Calculated properties

Ba1 Tl2 (Imma) by HSE -> lowest optical-branch frequency at the BZ center (negative for an imaginary mode) 25.44 cm⁻¹
ScAlCl6 (C2) by rVV10 -> lowest optical-branch frequency at the BZ center (negative for an imaginary mode) 86.33 cm⁻¹
Ni1 Zn1 Zr2 (P4/mmm) by r²SCAN -> lowest optical-branch frequency at the BZ center (negative for an imaginary mode) 71.29 cm⁻¹
Pb6 S1 Se5 (C2/m), +1% biaxial strain in the (100) plane, other dimensions held by GFN1-xTB (tight binding) -> lowest optical-branch frequency at the BZ center (negative for an imaginary mode) -85.14 cm⁻¹
Mg5 Se1 Zn1 (P4/mmm) by HSE -> lowest optical-branch frequency at the BZ center (negative for an imaginary mode) -51.63 cm⁻¹
BaIr2As2 (I4/mmm) by GGA-PBEsol -> lowest optical-branch frequency at the BZ center (negative for an imaginary mode) 78.98 cm⁻¹, phonon resistivity ρph perpendicular to c at T = 300 K 53.08 μΩ-cm, ρph(300 K) along c 41.46 μΩ-cm, electron-phonon coupling strength λ 0.665, electron mean free path (EMFP) at 300 K 3.263 nm
Mg2 Pb1 Sc1 (P4/mmm), on the lattice of Mg2ScSn by HSE -> lowest optical-branch frequency at the BZ center (negative for an imaginary mode) 129.6 cm⁻¹
As2 Co2 O7 (C2/m), at 15 GPa by r²SCAN -> lowest optical-branch frequency at the BZ center (negative for an imaginary mode) -149.2 cm⁻¹
MgV2O6 (C2/m), -3.6% uniaxial strain along [100] by GGA-PBEsol (remark: doubtful: a label or description may not fit the structure that was computed) -> lowest optical-branch frequency at the BZ center (negative for an imaginary mode) 107.2 cm⁻¹, mean clamped-ion dielectric constant 4.233
Sr2AuAs (R3m) by PBEsol+D3(BJ) -> lowest optical-branch frequency at the BZ center (negative for an imaginary mode) 65.39 cm⁻¹
Br6 Mo1 (R-3) by r²SCAN+rVV10 -> lowest optical-branch frequency at the BZ center (negative for an imaginary mode) 52.39 cm⁻¹
Hg2 S3 Te3 Zn4 (P3m1) by PET-OMAD-S (machine-learned potential) -> lowest optical-branch frequency at the BZ center (negative for an imaginary mode) 12.21 cm⁻¹